Calculated properties

According to GGA-PBE, Ta2VTi2C5 (R-3m) (+3% isotropic strain within the (0001) plane) has an out-of-plane strain normal to (0001) of -1.884 %.

According to GGA-PBE, Ga3In2Sb5 (R3m) (+1% isotropic strain within the (0001) plane) has an out-of-plane strain normal to (0001) of -0.554 %.

At the PBE+D3(BJ) level, MoTaSSe3 (P3m1) (-2% isotropic strain within the (0001) plane) shows an out-of-plane strain normal to (0001) of 0.694 %.

According to rVV10, PtSnSe4 (P-3m1) (-1.5% isotropic strain within the (0001) plane) has an out-of-plane strain normal to (0001) of 2.490 %.

According to PBE+D3(BJ), MoNbSe4 (P-6m2) (+1.6% biaxial strain in the (0001) plane) has an out-of-plane strain normal to (0001) of -0.672 %.

According to GGA-PBEsol, Co2Ir (P-3m1) (-0.8% isotropic strain within the (0001) plane) has an out-of-plane strain normal to (0001) of 0.558 %.

According to GGA-PBE, HfWN2 (P-6) (-0.75% biaxial strain in the (0001) plane) has an out-of-plane strain normal to (0001) of 0.376 %.

At the PBE+D3(BJ) level, ZrHf2S6 (R-3) (-1% isotropic strain within the (0001) plane) shows an out-of-plane strain normal to (0001) of 0.374 %.

According to GGA-PBE, CdZnS2 (P3m1) (-2.4% biaxial strain in the (0001) plane) has an out-of-plane strain normal to (0001) of 1.664 %.

At the LDA level, 4H-SiC (P63mc) (+0.75% biaxial strain in the (0001) plane) shows an out-of-plane strain normal to (0001) of -0.155 %.

At the GGA-PBE level, Cu3NiPt2 (P-3m1) (+1% isotropic strain within the (0001) plane) shows an out-of-plane strain normal to (0001) of -0.849 %.

At the GGA-PBEsol level, ZnCdSeTe (P3m1) (-0.5% isotropic strain within the (0001) plane) shows an out-of-plane strain normal to (0001) of 0.350 %.

According to GGA-PBEsol, AlGaInP3 (P3m1) (+2% isotropic strain within the (0001) plane) has an out-of-plane strain normal to (0001) of -1.043 %.

At the PBE+D3(BJ) level, 3R-niobium diselenide (R3m) (-4.5% isotropic strain within the (0001) plane) shows an out-of-plane strain normal to (0001) of 1.665 %.

According to GGA-PBEsol, InSc4N5 (R-3m) (-0.8% isotropic strain within the (0001) plane) has an out-of-plane strain normal to (0001) of 0.394 %.

At the r²SCAN level, Pt3Ti3GeSi2 (P-62m) (+2% isotropic strain within the (0001) plane) shows an out-of-plane strain normal to (0001) of -2.096 %.

According to rev-vdW-DF2, NbMo2ReS8 (P3m1) (-3% biaxial strain in the (0001) plane) has an out-of-plane strain normal to (0001) of 1.259 %.

According to GGA-PBEsol, 3R-calcium disilicide (+2.4% isotropic strain within the (0001) plane) has an out-of-plane strain normal to (0001) of -0.928 %.

According to PBE+D3(BJ), indium monotelluride (InTe) (P63/mmc) (-1.2% isotropic strain within the (0001) plane) has an out-of-plane strain normal to (0001) of 0.715 %.

According to GGA-PBEsol, Ni9Fe2Mn (P-3m1) (-3% isotropic strain within the (0001) plane) has an out-of-plane strain normal to (0001) of 1.733 %.

At the GGA-PBEsol level, AgNa2I3 (P-3m1) (-0.8% isotropic strain within the (0001) plane) shows an out-of-plane strain normal to (0001) of 0.854 %.

At the r2SCAN+rVV10 level, CdCl2-type nickel chloride (-2% isotropic strain within the (0001) plane) shows an out-of-plane strain normal to (0001) of 1.305 %.

According to GGA-PBEsol, Al2PAs (R3m) (+2.4% isotropic strain within the (0001) plane) has an out-of-plane strain normal to (0001) of -1.261 %.

According to PBE+D3(BJ), Ga4TeSeS2 (P3m1) (-1.6% biaxial strain in the (0001) plane) has an out-of-plane strain normal to (0001) of 0.911 %.